Simulation summary

With ωB97M-V//ωB97X-D3(BJ), we obtain for the gas-phase dissociative electron attachment e⁻ + MoClBr2 → MoClBr⁻ + Br (remark: not checked against measurements) a thermochemical onset at 0 K of 0.73 eV.
With r2SCAN+rVV10, we obtain for a lone W adatom on the In-alloyed Ta(110) surface, with In in 25% of top-layer sites (remark: the added element's arrangement is assumed) a place-exchange energy with a surface atom of -2.231 eV.
Calculations on a pair of neutral Lu and Ir atoms in vacuum (lowest state found, referenced to the free atoms) with scalar-relativistic r2SCAN (remark: not checked against measurements; lacks spin-orbit coupling, which matters here) yield a pair potential V(r) at r = 1.1 Å of 158.1 eV, a pair potential V(r) at r = 1.2 Å of 94.28 eV, a pair potential V(r) at r = 1.3 Å of 55.34 eV, a pair potential V(r) at r = 1.4 Å of 31.30 eV, a pair potential V(r) at r = 1.5 Å of 16.41 eV and a pair potential V(r) at r = 1.6 Å of 7.227 eV.
Calculations on the reaction N-H* + HfCp(OMe)3 → N-Hf(C5H5)(OMe)2* + MeOH (HfCp(OMe)3 = (cyclopentadienyl)trimethoxohafnium) at a full inhibitor layer of acetic acid (bound by AcOH + NH2* → C2H3O2* + NH3; 4.3 per nm²) on amorphous Si3N4 with surface densities of 4.3 NH2 and 4.3 NH per nm² (lateral cell area: 1.16 nm²) with r2SCAN+rVV10 (remark: not checked against measurements; its edge-sharing tetrahedra may be unusually reactive; one patch of a glass that a learned potential made; the slab has a lower form) yield a ΔE‡ relative to the separated reactants of 0.51 eV, a surface reaction barrier starting from the adsorbed state of 1.34 eV, a transition-state destabilization by the inhibitor (positive if raised), inhibited minus uninhibited surface at their respective best sites of 1.13 eV, a reaction energy before product desorption, relative to the separated reactants of 0.43 eV and a ΔE, separated reactants → separated products of 0.62 eV.